{"compound": "Tl₂HfCl₄IBr", "space_group": "No. 8", "method": "HSE06", "remark": "doubtful: it includes the strain energy of another functional's geometry", "energy of mixing from Tl2HfCl4Br2 and Tl2HfCl4I2 in the C2/m structure [meV/atom]": 0.906}